crystal & system & method & remark & thermodynamic transition level ε(+1/0) referenced to the valence band maximum of monoclinic ZrO$_{2}$ [eV] \\
\hline
interstitial H near the interface of monoclinic ZrO2(001) on amorphous SiO2 & 0.4 Å into the amorphous SiO2 from interface 1, bonded to 1 O at charge +1, bonded to 2 Zr at charge -1 & DFT-r2SCAN & one site in one model; one charge is only metastable; the H stays a proton, with its electrons on the stack's own atoms; the same calculation in HSE06 missed its lab check & 4.21 \\